Q: What does hybrid DFT (HSE06) give for Ba4O3 (#215)?
A: The calculated band gap is 0.44 eV.

Q: What does DSH+SOC give for LiGeTaO5 (C2/c)?
A: The calculated band gap is 6.66 eV.

Task: estimate the r²SCAN+rVV10+SOC result for HfIn2N2 (#166).
Answer: calculated band gap 0.16 eV

Q: What does DFT-PBEsol give for AlC2SbZr4 (#187)?
A: The calculated band gap is 0.00 eV.

Task: estimate the hybrid DFT (HSE06) result for GaPd4Sc2Zn (#123).
Answer: calculated band gap 0.00 eV

Q: What does revM06 give for ordered Al0.5In0.5N (#115)?
A: The calculated band gap is 4.07 eV.
Experiment gives Al0.5In0.5N (alloy, wurtzite, P63mc) an optical gap of 2.56 eV (film, sputtered on sapphire, degenerate n-type 10^20-10^21 cm-3, Burstein-Moss shifted).

Q: What does PBE0 give for Br2Cl2Li2Zn (#65)?
A: The calculated band gap is 5.32 eV.

Q: What does DFT (LDA) give for BaMoO6SrZn (#216)?
A: The calculated band gap is 2.12 eV.